Q: What does hybrid DFT (HSE06) give for V(Si) in Si (elemental silicon) (charge -1, spin 1/2, about C2v symmetry, nucleus: Si with 4 Si at 2.36 to 2.40 Å, 2.4 Å from the atom with the most spin, mean of 2 alike) (remark: not the lowest state that a search found; the ground state is unsure)?
A: The net spin on the atom (in its Voronoi cell) is 0.056 electrons, the net s spin on the atom (in its PAW sphere) is 0.004 electrons, the net p spin on the atom (in its PAW sphere) is 0.015 electrons and the net d spin on the atom (in its PAW sphere) is 0.003 electrons.

Q: What does PBEsol on HSE06 geometries give for a V(O)-V(O) pair in m-hafnium dioxide (charge -1, spin 1/2, on the O site with 4 Hf at a mean 2.20 Å and the O site with 4 Hf at a mean 2.20 Å, about Ci symmetry, nucleus: Hf with 7 O at 2.04 to 2.24 Å, 4.05 Å from the atom with the most spin, mean of 2 alike)?
A: The net spin on the atom (in its Voronoi cell) is 0.003 electrons.

Q: What does DD-PBE0 on HSE06 geometries give for a Cᵢ-Fᵢ pair in 4H-carborundum (4H polytype, charge -2, spin 1/2, about Cs symmetry, nucleus: Si with 5 C at 1.90 to 1.93 Å, 1.93 Å from the atom with the most spin)?
A: The net spin on the atom (in its Voronoi cell) is 0.062 electrons.

Q: What does PBEsol on HSE06 geometries give for a B(Si)-V(N) pair in beta-trisilicon tetranitride (charge +1, spin 1/2, on the N site with 3 Si at a mean 1.73 Å, about Cs symmetry, nucleus: Si with 3 N at 1.69 to 1.70 Å, with the most spin, mean of 2 alike) (remark: this charge is never the stable one)?
A: The net spin on the atom (in its Voronoi cell) is 0.286 electrons.

Q: What does DD-PBE0 on HSE06 geometries give for N(O) in sinoite (disilicon dinitride oxide) (charge 0, spin 1/2, about Cs symmetry, nucleus: Si with 1 O at 1.62 Å and 3 N at 1.72 to 1.73 Å, 3.87 Å from the atom with the most spin, mean of 2 alike)?
A: The net spin on the atom (in its Voronoi cell) is 0.000 electrons.

Task: estimate the r2SCAN on HSE06 geometries result for Al on Si's site next to interstitial F in α-quartz SiO2 (P3221) (charge +1, spin 1/2, about C1 symmetry, nucleus: Si with 4 O at 1.59 to 1.66 Å, 1.66 Å from the atom with the most spin) (remark: a lower, rearranged state exists; HSE06, which gave the structure, may spread the hole too far).
Answer: net spin on the atom (in its Voronoi cell) -0.011 electrons

Q: What does PBEsol on HSE06 geometries give for a vacancy of Si in zinc-blende SiGe (F-43m) (an ordered alloy, charge +1, spin 1/2, about C3v symmetry, nucleus: Si with 4 Ge at 2.40 Å, 4.68 Å from the atom with the most spin, mean of 3 alike) (remark: sensitive to the k-mesh)?
A: The net spin on the atom (in its Voronoi cell) is 0.002 electrons.